Calculated properties

AM05 predicts that ZrSi3O8 [P3m1, trigonal] has an E_f of -2.8 eV/atom.
revPBE predicts that D022 VPd3 [I4/mmm] (+2.4% biaxial strain in the (001) plane) has an electronic density of states near the Fermi level (within about 0.2 eV) of 0.842 states/eV per atom, an average Fermi velocity of 2.891 10⁵ m/s, a degree of spin polarisation around EF of 47.92 % and a maximum atom-resolved spin moment of 0.963 μB.
rev-vdW-DF2 predicts that K3BaSe2Cl [P4/mmm, tetragonal] has a bulk modulus B0 of 20 GPa.
vdW-DF-C09 predicts that Y2Al5BN8 [P3m1] has an orientationally averaged effective hole mass (harmonic average) of 0.886 m0.
PBE+D3 predicts that Mg3Zn4O7 [R3m, rhombohedral] (R3m-ordered, unlike-pair fraction 29%) has a calculated minimum vertical band gap of 1.421 eV.
PBEsol predicts that Zn4SSe2Te [Pmm2, orthorhombic] (under uniaxial strain of -1% in the [100] direction) has a longest Zn bond length in the first coordination shell of 2.573 Å and an average lateral strain of 0.288 %.
LDA gives Cd3ZnTe4 [P3m1, trigonal] an electron effective mass m* of 0.06 m0.
r²SCAN predicts that B2 NiAl [Pm-3m] (+1% biaxial strain in the (001) plane) has a lowest optical phonon frequency at Γ (imaginary shown as negative) of 303.4 1/cm.